Task: estimate the DD-PBE0 on HSE06 geometries result for Fe on Ga's site next to interstitial Li in wurtzite GaN (space group P63mc) (charge 0, spin 2, about Cs symmetry, nucleus: Ga with 4 N at 1.91 to 1.96 Å, 3.06 Å from the atom with the most spin, mean of 2 alike).
Answer: quadrupole coupling eQVzz/h of ⁶⁹Ga -7.78 MHz and net spin on the atom (in its Voronoi cell) 0.010 electrons

Task: estimate the PBEsol on HSE06 geometries result for Be on Ga's site next to a vacancy of O in β-Ga2O3 (space group C2/m) (charge 0, spin 1/2, on the Ga site with 4 O at a mean 1.84 Å and the O site with 3 Ga at a mean 1.91 Å, about Cs symmetry, nucleus: Ga with 5 O at 1.93 to 2.07 Å, with the most spin, mean of 2 alike) (remark: this charge is never the stable one).
Answer: quadrupole coupling eQVzz/h of ⁶⁹Ga 27.1 MHz and net spin on the atom (in its Voronoi cell) 0.185 electrons